[GGA-PBEsol] epsilon-tantalum mononitride in P-62m, No. 189, +1% equibiaxial strain in (0001) (remark: doubtful): density of states within about 0.2 eV of the Fermi level = 0.099 states/eV per atom